crystal & space group & system & method & remark & result \\
\hline
TaNbGe & Fmmm & -1% uniaxial strain along [001] & DFT-r2SCAN & - & longest Ta bond length in the first coordination shell 3.308 Å; mean ε$_{trans}$ 0.299 % \\
Ba4Mg2BiAsSb2 & Pm & - & AM05 & doubtful: it includes the strain energy of another functional's geometry & formation enthalpy -0.87 eV atom⁻¹ \\
Al3B2As5 & Imm2 & - & TM & doubtful & electron band mass 0.31 m₀ \\
Te$_2$Se & P6$_3$mc, No. 186 & +3% [1$\bar{1}$00] uniaxial strain, lateral dimensions fixed & rVV10 & - & frequency of the lowest Γ-point optical mode (negative values denote imaginary frequencies) 20.10 cm^-1 \\
PtIr2Cu3 & P-6m2 & +2.25% biaxial strain in the (0001) plane, other dimensions held & DFT-r2SCAN & - & frequency of the lowest Γ-point optical mode (negative values denote imaginary frequencies) 39.24 cm^-1 \\
LuRhH$_6$ & R$\bar{3}$m, No. 166 & - & DFT-PBEsol & without LO-TO splitting & highest Γ-point phonon frequency 2018 cm^-1 \\
LaAg$_2$Si$_2$ & I4/mmm, No. 139 & - & DFT-HSE06 & - & N(E) within ~0.2 eV of E$_F$ 0.199 states/eV per atom \\
ZnHfN$_2$ & I$\bar{4}$2d, No. 122 & - & DFT (LDA) & - & reciprocal of the direction-averaged inverse hole effective mass 1.357 m₀ \\
Cu$_3$NiAl$_8$ & Pm$\bar{3}$m, No. 221 & - & DFT-r2SCAN & - & formation enthalpy -0.28 eV atom⁻¹ \\
Cd4S2SeTe & I-4 & - & DFT (LDA) & - & Debye characteristic temperature from elastic data 196.2 K \\
Zr3SeS5 & R3 & - & r2SCAN+D3(BJ) & - & lattice parameter a 6.390 Å; c-axis lattice parameter 17.76 Å; D$_{calc}$ 4.068 g/cm³; average nearest-neighbor distance ⟨d$_{NN}$⟩ 2.575 Å \\
ZnH$_4$O$_2$BrCl & Cm, No. 8 & - & DFT-HSE06 & - & computed min. direct gap 4.771 eV \\
Mo$_2$WAl & P4/mmm, No. 123 & constrained to the Ti$_2$WAl lattice & DFT-r2SCAN & - & average nearest-neighbor distance ⟨d$_{NN}$⟩ 2.754 Å; average distance from the Mo site to its 14 nearest neighbors 2.941 Å \\
Zr$_4$Ti$_4$Si$_3$Ge & I4mm, No. 107 & - & r2SCAN+D3(BJ) & - & mean atomic volume 17.4 Å3/atom \\
NiGe$_2$ & Pnnm, No. 58 & - & PET-OMat-S (machine-learned potential) & - & mean atomic volume 15.8 Å3/atom \\
IrAgZn4Si2 & P-6m2 & on the lattice of IrRhZn4Si2 & mBEEF & - & computed bandgap energy 0.00 eV \\